Simulation summary

## CSi7 in Amm2, neutral Si-site vacancy (V_Si) (site 5 of 5), supercell size: 32 atoms
GFN1-xTB (tight binding) results
near-Fermi-level density of states (DOS, window half-width ≈ 0.4 eV): 0.246 states/eV per atom

## Be4NiSi in F-43m
WC results
remark: doubtful
near-Fermi-level density of states (DOS, window half-width ≈ 0.4 eV): 0.234 states/eV per atom

## HfZrC2 in P4/mmm, N substituting for C (next to 2 Hf and 4 Zr), 1 in 16
DFT-PBE results
near-Fermi-level density of states (DOS, window half-width ≈ 0.4 eV): 0.153 states/eV per atom

## orthorhombic Ag3Sn, Zn at the Ag position (Zn_Ag) (site 1 of 2), 1 of 24 replaced
DFT-PBE results
near-Fermi-level density of states (DOS, window half-width ≈ 0.4 eV): 0.271 states/eV per atom

## MnP-type nickel monosilicide in Pnma, neutral Ni-site vacancy (V_Ni), supercell size: 32 atoms
DFT-PBE results
near-Fermi-level density of states (DOS, window half-width ≈ 0.4 eV): 0.300 states/eV per atom

## GeSiTiV in Pm, Zn at the Ge position (Zn_Ge), ε_biaxial = -0.8%, strain plane (010) in the ordered-cell basis, doping level 1/6
DFT-PBEsol results
near-Fermi-level density of states (DOS, window half-width ≈ 0.4 eV): 0.690 states/eV per atom

## NbMoWS6 in P1
optB86b-vdW results
remark: doubtful
near-Fermi-level density of states (DOS, window half-width ≈ 0.4 eV): 0.323 states/eV per atom

## platinum, Au on a lattice site (Au_Pt), 1 of 27 replaced
DFT-PBE results
remark: doubtful
near-Fermi-level density of states (DOS, window half-width ≈ 0.4 eV): 1.507 states/eV per atom

## CGeSi5Sn in P1
optB88-vdW results
near-Fermi-level density of states (DOS, window half-width ≈ 0.4 eV): 0.140 states/eV per atom

## CoNi4Pt2RuSi8 in Cm
DFT-PBEsol results
near-Fermi-level density of states (DOS, window half-width ≈ 0.4 eV): 0.346 states/eV per atom
mixing enthalpy with respect to Pm CoPtNi2Si4 and Pm RuPtNi2Si4: 12.36 meV atom⁻¹

## niobium diselenide, As at the Se position (As_Se) in a sheet, biaxial strain ε_∥ = -0.75%, As doping level 4.17%
DFT-PBEsol results
near-Fermi-level density of states (DOS, window half-width ≈ 0.4 eV): 0.695 states/eV per atom

## ordered SnS1.5Te0.5 in P3m1, As at the Te position (As_Te), 1 of 4 replaced
PBE+D3(BJ) results
near-Fermi-level density of states (DOS, window half-width ≈ 0.4 eV): 0.236 states/eV per atom

## As4Mo3Nb in Pm, Ge at the As position (Ge_As) (site 1 of 4), ε_biaxial = -1%, strain plane (001) in the ordered-cell basis, doping level 1/16
DFT-PBEsol results
near-Fermi-level density of states (DOS, window half-width ≈ 0.4 eV): 0.569 states/eV per atom

## TaWS2Se2 in P-6m2, Bi substituting for Ta, 25% Bi
DFT-PBE results
remark: doubtful: the average over energy may be far from the value at the Fermi level itself, and can even change the other way
near-Fermi-level density of states (DOS, window half-width ≈ 0.4 eV): 0.302 states/eV per atom

## MoSi8TaW2 in P2/m, neutral B in an interstitial position (B_i), supercell size: 24 atoms
DFT-PBEsol results
near-Fermi-level density of states (DOS, window half-width ≈ 0.4 eV): 0.187 states/eV per atom

## HfTaN2 in Amm2, neutral Hf vacancy (site 1 of 2), 36-atom cell
DFT-r2SCAN results
near-Fermi-level density of states (DOS, window half-width ≈ 0.4 eV): 0.303 states/eV per atom

## MoTaS4 in P-6m2, neutral Ta interstitial, 24-atom cell
PBE+D3(BJ) results
remark: doubtful: the average over energy may be far from the value at the Fermi level itself, and can even change the other way
near-Fermi-level density of states (DOS, window half-width ≈ 0.4 eV): 0.285 states/eV per atom

## CGe5Si6 in P3m1, neutral native C interstitial (C_i), supercell size: 36 atoms
DFT (LDA) results
near-Fermi-level density of states (DOS, window half-width ≈ 0.4 eV): 0.132 states/eV per atom

## ordered Hf0.5Ti0.5B2 in P6/mmm, neutral Ti-site vacancy (V_Ti), supercell size: 24 atoms
optB86b-vdW results
near-Fermi-level density of states (DOS, window half-width ≈ 0.4 eV): 0.177 states/eV per atom

## ordered W0.75Mo0.25Te2 in Pm, Bi at the Te position (Bi_Te) (site 6 of 8), 6.25% Bi doping
rev-vdW-DF2 results
near-Fermi-level density of states (DOS, window half-width ≈ 0.4 eV): 0.348 states/eV per atom

## BiNbTe4 in Pmn2_1
DFT-PBE results
near-Fermi-level density of states (DOS, window half-width ≈ 0.4 eV): 0.452 states/eV per atom

## ordered Sn0.125Si0.375Ge0.5 in Amm2
DFT-PBE results
near-Fermi-level density of states (DOS, window half-width ≈ 0.4 eV): 0.372 states/eV per atom

## In3GaSb4 in R3m, neutral In vacancy (site 1 of 3), 32-atom cell
DFT-r2SCAN results
near-Fermi-level density of states (DOS, window half-width ≈ 0.4 eV): 0.305 states/eV per atom

## GeHf2SiTe2 in P-4m2
DFT-PBE results
near-Fermi-level density of states (DOS, window half-width ≈ 0.4 eV): 0.172 states/eV per atom